When B₄F₂Gd₄O₁₁ in #15 is calculated with DFT (r2SCAN), the phonon free energy F_ph(50 K) is 90 meV atom⁻¹, the phonon free energy F_ph(100 K) is 89 meV atom⁻¹, the phonon free energy F_ph(200 K) is 81 meV atom⁻¹, the phonon free energy F_ph(298 K) is 66 meV atom⁻¹, the phonon free energy F_ph(600 K) is -9 meV atom⁻¹ and the phonon free energy F_ph(1000 K) is -161 meV atom⁻¹. When Cl₂CuH₄O₄Pb₂ in #99 is calculated with r2SCAN+rVV10, the minimum O–H interatomic distance is 0.97 Å, the minimum Cu–O interatomic distance is 1.97 Å, the minimum H–Cl interatomic distance is 2.34 Å, the minimum Pb–O interatomic distance is 2.45 Å and the minimum Cu–Cl interatomic distance is 2.52 Å. We ran r2SCAN + SOC on CB electrons in Ba₅Bi₂OSe in #123 (remark: The undoped crystal's own electrons and holes change the coefficient by 10 μV/K or more up to 10¹⁸ per cm³ at 600 K and up to 10¹⁹ at 900 K, and the second set's often at heavier doping and lower temperature too. Those values, of which some even have their sign reversed, hang on the gap, and on giving electrons and holes the same relaxation time. r2SCAN usually makes a gap too narrow. HSE06 gives these bands a gap of 0.44 eV) and found that its (PF/τ)_max (300 K) is 8.0 ×10¹⁰ W/(m K² s), its (PF/τ)_max (600 K) is 22 ×10¹⁰ W/(m K² s) and its (PF/τ)_max (900 K) is 37 ×10¹⁰ W/(m K² s). We ran DFT (r2SCAN) on Y2FeC4 in Ibam and found that its a-axis thermal pressure coefficient at room temperature is 2.4 MPa/K, its ∂P_b/∂T at constant strain at room temperature is 3.0 MPa/K and its thermal pressure slope ∂P_th/∂T along c at room temperature is 3.4 MPa/K.